First-principles data

La2CoIr3 (space group R-3m)
functional: r²SCAN
remark: doubtful: the cells may be in different spin or electronic states, so their differences needn't come from the stated change
energy relative to the composition-weighted average of LaIr2 and LaCo2 in their Fd-3m forms: -7.892 meV per atom

LaCoIr (space group Imma)
functional: r2SCAN+rVV10
remark: doubtful: the cells may be in different spin or electronic states, so their differences needn't come from the stated change
energy relative to the composition-weighted average of LaIr2 and LaCo2 in their Fd-3m forms: 9.632 meV per atom